First-principles data

pyrochlore lanthanum hafnate by PBEsol => magnetic moment 0.00 μB/atom
As4Ga2GeZn (space group I-42m, tetragonal) by r2SCAN => magnetic moment 0.00 μB/atom
hydrogen silsesquioxane (H2Si2O3) (space group R-3, rhombohedral) by r2SCAN+D4 => magnetic moment 0.00 μB/atom
Ga20O48SbY11 (space group F222, orthorhombic) by r2SCANh => magnetic moment 0.00 μB/atom
AlLa3Li2O12Ta2 (space group I4_1/acd, tetragonal) by HSE06 => magnetic moment 0.00 μB/atom
H3K2NaS2Si (space group I4cm, tetragonal) by HSEsol => magnetic moment 0.00 μB/atom
La2O2Te (space group I4/mmm) by BEEF-vdW => magnetic moment 0.00 μB/atom
1T-titanium ditelluride by rev-vdW-DF2 => magnetic moment 0.00 μB/atom
barium arsenate (Ba3(AsO4)2) (space group R-3m, rhombohedral) by r2SCAN => magnetic moment 0.00 μB/atom
AsGe16Mg16N31 (space group P1, triclinic) by r2SCAN => magnetic moment 0.00 μB/atom
ordered Na0.75Li0.25PtAsS2 (space group P1, triclinic) by rev-vdW-DF2 => magnetic moment 0.00 μB/atom
ScAl3O6 (space group R3) by HSE06 => magnetic moment 0.00 μB/atom
FNSn2 (space group Pccm, orthorhombic) by r2SCAN+rVV10 => magnetic moment 0.00 μB/atom
Bi2F4O2Sr (space group I4/mmm, tetragonal) by r2SCAN+rVV10 => magnetic moment 0.00 μB/atom
BaO2Pb (space group C2/c, monoclinic) by r2SCAN+rVV10 => magnetic moment 0.00 μB/atom
F4NdRb (space group R-3m, rhombohedral) by r2SCAN+U (remark: 4f moments left out) => magnetic moment 0.00 μB/atom
As6O25Si5 (space group P1, triclinic) by r2SCAN => magnetic moment 0.00 μB/atom
ScCoGe (space group Pnma) by r2SCAN => magnetic moment 0.00 μB/atom
CsPd6Te2 (space group P4/mmm, tetragonal) by r2SCAN+rVV10 => magnetic moment 0.00 μB/atom
Mg2Zn(CN2)3 (space group R-3c) by r2SCAN => magnetic moment 0.00 μB/atom
Nb4S4Ta (space group Pm, monoclinic) by r2SCAN => magnetic moment 0.00 μB/atom
Cs2La2S3 (space group R-3m) by rev-vdW-DF2 => magnetic moment 0.00 μB/atom
In2Se3 (space group P-3m1) by r2SCAN+rVV10 => magnetic moment 0.00 μB/atom
HoLiTe2 (space group Fd-3m, cubic) by r2SCAN+rVV10 (remark: 4f moments left out) => magnetic moment 0.00 μB/atom